A surface Ru atom (bonded to 2 H and 9 Ru, and to C of the adsorbate; 0.1 Å above the adsorbate-free surface's top heavy atom) beside intact adsorbed 3-hexyne on Ru(0001) with one fcc-bound H atom per top-layer Ru atom (θ = 0.99 nm⁻²) was studied in r²SCAN ΔSCF on r²SCAN+rVV10 geometries (remark: its lab check passed, but had no case like this; at best metastable, as a reacted form is lower; a bond of the surface opens), where its binding energy Eb of the ruthenium 3d5/2 level with respect to the Fermi energy after calibration to one experimental line equals 279.94 eV, its Ru 3d5/2 chemical shift referenced to the substrate's own Ru 3d5/2 line equals -0.05 eV, its Ru 3d5/2 XPS shift due to initial-state effects, measured from the substrate's own peak equals -0.09 eV and its final-state contribution to the Ru 3d5/2 core-level shift relative to the substrate peak equals 0.04 eV.
A surface Ru atom (bonded to 6 Al and 4 Ru, and to 2 C and Co of the adsorbate; 0.3 Å above the adsorbate-free surface's top heavy atom; one of 2 alike) beside intact adsorbed CoCp2 on bare RuAl(110) (coverage 1.00 per nm²) was studied in RPBE ΔSCF on r²SCAN+rVV10 geometries (remark: its lab check passed, but had no case like this; partly dissociated, with a bond stretched by over 18%; its calibration, in a metal, may not carry over; at best metastable, as a reacted form is lower), where its binding energy Eb of the ruthenium 3d5/2 level with respect to the Fermi energy after calibration to one experimental line equals 279.14 eV.